DFT results

Calculations on Hf3ZrN2(110) (Pm) with r2SCAN meta-GGA yield a surface energy of 2.68 J/m2.
Calculations on Sc4NiAu3(001) (P4/mmm) (no spin) with r2SCAN meta-GGA yield a surface energy of 1.51 J/m2.
With r2SCAN meta-GGA, we obtain for the (011) surface of Ca2FeMoO6 (P21/c) a surface energy of 1.14 J/m2.
Calculations on BaSc2Bi2O(001) (P4/mmm) with r2SCAN+rVV10 yield a surface energy of 0.68 J/m2.
Calculations on the (11-21) surface of Zr6ON2 (P-31m) with r2SCAN meta-GGA yield a surface energy of 1.68 J/m2.
With r2SCAN meta-GGA, we obtain for cesium tetrafluoroarsenite(001) (P21) a surface energy of 0.08 J/m2.
Calculations on the (010) surface of AgIn2AsTe2 (Cc) with r2SCAN+rVV10 yield a surface energy of 0.53 J/m2.
With r2SCAN meta-GGA, we obtain for orthorhombic lanthanum disulphide(101) a surface energy of 0.63 J/m2.
Calculations on AgZnInSe3(112) (Cm) with r2SCAN+rVV10 yield a surface energy of 0.49 J/m2.
With r2SCAN meta-GGA, we obtain for Sc2GaP(101) (Cmcm) a surface energy of 1.03 J/m2.
Calculations on Ba2BiNbO6(10-11) (R-3) with r2SCAN+rVV10 yield a surface energy of 0.84 J/m2.
With r2SCAN meta-GGA, we obtain for Fe21Al2B6(111) (Fm-3m) a surface energy of 2.37 J/m2.
With r2SCAN meta-GGA, we obtain for Zr2InN MAX phase(0001) a surface energy of 1.86 J/m2.
Calculations on the (10-10) surface of Ca3SiO5 (P63mc) with r2SCAN meta-GGA yield a surface energy of 1.28 J/m2.
With r2SCAN meta-GGA, we obtain for the (10-10) surface of Nb4GaC3 (P63/mmc) a surface energy of 2.21 J/m2.
Calculations on Y3Pt4Ge6(001) (P21/m) with r2SCAN meta-GGA yield a surface energy of 1.06 J/m2.